Computed values

When C3 Si2 Ta1 [Cmc2_1, orthorhombic] is calculated with optB86b-vdW, the average DOS within approximately ±0.4 eV of the Fermi level is 0.263 states/eV per atom.
We ran rVV10 on Vac_Sn⁰ in Ir2 Sn1 U2 [P4/mbm, tetragonal] (simulation box of 30 atoms) and found that its average DOS within approximately ±0.4 eV of the Fermi level is 2.019 states/eV per atom, its spin polarization P close to the Fermi level is 45.91 % and its maximum local spin moment is 1.031 μ_B.
We ran r2SCAN on Co_Pt (site 5 of 5) in Cu5 Pt7 [Pmm2, orthorhombic] (7.14% Co substitution) and found that its average DOS within approximately ±0.4 eV of the Fermi level is 0.638 states/eV per atom, its spin polarization P close to the Fermi level is -8.92 %, its net spin magnetization integrated over the cell is 2.76 μ_B and its maximum local spin moment is 2.236 μ_B.
We ran HSE06 on Sc1 Zr4 [C2/m, monoclinic] and found that its average DOS within approximately ±0.4 eV of the Fermi level is 1.156 states/eV per atom.
When Cl substituting for P (3-fold site) in Y2Ni12P7 [P-6] (1 in 14) is calculated with r²SCAN+rVV10, the average DOS within approximately ±0.4 eV of the Fermi level is 0.555 states/eV per atom.
We ran rMGGAC on HfPd14Al [P4/mmm] and found that its average DOS within approximately ±0.4 eV of the Fermi level is 0.901 states/eV per atom.
When Zn_Al in Al1 B4 Cr1 Fe2 [Pmmm, orthorhombic] (substituted fraction x = 1/4) is calculated with HSE12s, the average DOS within approximately ±0.4 eV of the Fermi level is 0.185 states/eV per atom, the spin polarization P close to the Fermi level is -16.01 %, the net spin magnetization integrated over the cell is 26.07 μ_B and the maximum local spin moment is 2.460 μ_B.
We ran PBEsol on Zn_Ti⁰ in Cu1 Mg1 Pt2 Ti2 Zn2 [P-4m2, tetragonal] (simulation box of 32 atoms) and found that its average DOS within approximately ±0.4 eV of the Fermi level is 0.554 states/eV per atom.
When Ti_V (14-fold site) in Cr1 V3 [P4/mmm, tetragonal] (substituted fraction x = 1/24) is calculated with r²SCAN+SOC, the average DOS within approximately ±0.4 eV of the Fermi level is 1.369 states/eV per atom.
We ran PBEsol on Vac_Sn⁰ in Ag1 Au3 Sn1 [C2/c, monoclinic] (simulation box of 30 atoms) and found that its average DOS within approximately ±0.4 eV of the Fermi level is 0.307 states/eV per atom.
We ran r2SCAN on Vac_Hf⁰ in Hf1 Mo1 O4 [Cmmm, orthorhombic] (simulation box of 24 atoms) (remark: doubtful: the average over energy may be far from the value at the Fermi level itself, and can even change the other way) and found that its average DOS within approximately ±0.4 eV of the Fermi level is 0.137 states/eV per atom.
When Vac_Ir⁰ in In1 Ir2 Ti2 [P4/mbm, tetragonal] (simulation box of 40 atoms) is calculated with mBEEF, the average DOS within approximately ±0.4 eV of the Fermi level is 0.624 states/eV per atom.
We ran PBEsol on Pt substituting for Pd (4-fold site) in La2Pd3AgP4 [C222] (1 in 9) and found that its average DOS within approximately ±0.4 eV of the Fermi level is 0.336 states/eV per atom.
We ran TPSS on a vanadium-on-silicon substitution in CaF2-type nickel disilicide (6.25% V substitution) and found that its average DOS within approximately ±0.4 eV of the Fermi level is 0.404 states/eV per atom.
When Si_Al (12-fold site) in Al16 Ni7 Ti6 [Fm-3m, cubic] (substituted fraction x = 1/16) is calculated with PBEsol, the average DOS within approximately ±0.4 eV of the Fermi level is 0.422 states/eV per atom.
We ran r2SCAN on a neutral Au vacancy (site 1 of 7) in Au12CuIn3 [Amm2] (32-atom cell) and found that its average DOS within approximately ±0.4 eV of the Fermi level is 0.306 states/eV per atom.
When Cu_Pd⁰ in Cu3 Ni1 Pd4 [P4/mmm, tetragonal] (simulation box of 32 atoms) is calculated with r2SCAN, the average DOS within approximately ±0.4 eV of the Fermi level is 0.540 states/eV per atom, the spin polarization P close to the Fermi level is -34.66 %, the net spin magnetization integrated over the cell is 5.954 μ_B and the maximum local spin moment is 1.181 μ_B.
We ran LDA on Sb_Mn in MnSe (manganese selenide) [P4/nmm, tetragonal] (substituted fraction x = 1/16) and found that its average DOS within approximately ±0.4 eV of the Fermi level is 0.154 states/eV per atom, its spin polarization P close to the Fermi level is -53.16 %, its net spin magnetization integrated over the cell is 3.995 μ_B and its maximum local spin moment is 4.151 μ_B.
When a neutral Zr vacancy in ZrZn3 [P63/mmc] (24-atom cell) is calculated with PBEsol, the average DOS within approximately ±0.4 eV of the Fermi level is 0.430 states/eV per atom.
We ran PBEsol on Ag substituting for Pd (site 2 of 2) in BaPd3Ge [Imma] (1 in 18) and found that its average DOS within approximately ±0.4 eV of the Fermi level is 0.422 states/eV per atom.
When Si substituting for Ge (site 7 of 7) in SnGe7 [Imm2] (1 in 28) is calculated with LDA, the average DOS within approximately ±0.4 eV of the Fermi level is 0.090 states/eV per atom.
We ran r2SCAN on Al_Fe⁰ (site 2 of 2) in Al1 Fe6 Ge1 [P-6m2, hexagonal] (simulation box of 24 atoms) and found that its average DOS within approximately ±0.4 eV of the Fermi level is 0.557 states/eV per atom, its spin polarization P close to the Fermi level is -36.27 %, its net spin magnetization integrated over the cell is 42.3 μ_B and its maximum local spin moment is 2.669 μ_B.
We ran HISS on Y_La (next to 10 Mg and 3 Pd) in La2 Mg4 Pd1 Pt1 [Amm2, orthorhombic] (substituted fraction x = 1/6) and found that its average DOS within approximately ±0.4 eV of the Fermi level is 0.445 states/eV per atom.
When Mo1 Se1 Te3 Zr1 [P3m1, trigonal] is calculated with MGGAC, the average DOS within approximately ±0.4 eV of the Fermi level is 0.292 states/eV per atom.